With r²SCAN, we obtain for cubic K2PtBr6 [Fm-3m] a D_calc of 4.47 g cm⁻³, an E_compound − E_competing phases of -86 meV/atom and a cohesive energy of the solid of 2.86 eV atom⁻¹. When it is measured, the density is 4.66 g/cm³.
With r²SCAN+rVV10, we obtain for ScAl3C3 [P63/mmc] a D_calc of 3.33 g cm⁻³ and a cohesive energy of the solid of 6.02 eV atom⁻¹.
Calculations on LuCd2F7 [Aem2] with r²SCAN yield a D_calc of 7.17 g cm⁻³, an E_compound − E_competing phases of 31 meV/atom and a cohesive energy of the solid of 4.49 eV atom⁻¹.
Calculations on GdLuAl4 [F-43m] with r²SCAN yield a D_calc of 6.16 g cm⁻³, an E_compound − E_competing phases of 11 meV/atom, a cohesive energy of the solid of 4.33 eV atom⁻¹ and a D(EF) of 0.39 per eV per atom.
With r²SCAN+D3, we obtain for La2RhI2 [R-3m] a D_calc of 6.09 g cm⁻³, an E_compound − E_competing phases of 13 meV/atom and a D(EF) of 0.61 per eV per atom.
With r²SCAN, we obtain for Na2HfF6 (sodium hexafluorohafnate(IV)) [Fddd] a D_calc of 4.60 g cm⁻³, an E_compound − E_competing phases of 29 meV/atom and a cohesive energy of the solid of 5.17 eV atom⁻¹.
With r²SCAN+U, we obtain for Li2Fe2(PO4)(P2O7) [Cm] a D_calc of 3.32 g cm⁻³ and an E_compound − E_competing phases of 32 meV/atom.
With r²SCAN, we obtain for LiCoN [Pnma] a D_calc of 4.39 g cm⁻³, an E_compound − E_competing phases of 14 meV/atom and a cohesive energy of the solid of 3.95 eV atom⁻¹.
Calculations on In3MoBr5 [C2/m] with r²SCAN+U yield a D_calc of 4.35 g cm⁻³ and an E_compound − E_competing phases of 110 meV/atom.
Calculations on perovskite NdCuO3 [Pnma] with r²SCAN yield a D_calc of 7.53 g cm⁻³ and an E_compound − E_competing phases of -7 meV/atom.
With PBE, we obtain for LaRe2Si2 [Imma] a D_calc of 10.11 g cm⁻³, an E_compound − E_competing phases of -31 meV/atom, a cohesive energy of the solid of 6.34 eV atom⁻¹ and a D(EF) of 0.36 per eV per atom. When it is measured, the density is 10.42 g/cm³ (single crystal, X-ray density, X-ray diffraction).
Calculations on BaNi2Ge2 [I4/mmm] with r²SCAN+rVV10 yield a D_calc of 6.67 g cm⁻³, an E_compound − E_competing phases of 30 meV/atom, a cohesive energy of the solid of 4.53 eV atom⁻¹ and a D(EF) of 0.53 per eV per atom.
Calculations on ZrTa2Os2Ir [Imma] with r²SCAN yield a D_calc of 17.16 g cm⁻³, an E_compound − E_competing phases of 97 meV/atom, a cohesive energy of the solid of 8.00 eV atom⁻¹ and a D(EF) of 0.64 per eV per atom.
Calculations on LaLuSe2 [Fd-3m] with r²SCAN yield a D_calc of 7.79 g cm⁻³, an E_compound − E_competing phases of 7 meV/atom, a cohesive energy of the solid of 5.35 eV atom⁻¹ and a D(EF) of 0.52 per eV per atom.
Calculations on CaCu5-type YCo5 with r²SCAN yield a D_calc of 7.73 g cm⁻³, an E_compound − E_competing phases of 23 meV/atom, a cohesive energy of the solid of 4.68 eV atom⁻¹ and a D(EF) of 1.35 per eV per atom. In experiments on it, the density is 7.58 g/cm³ (CaCu5 type).
With PBE+U, we obtain for FeNbBr6 [C2] a D_calc of 3.68 g cm⁻³.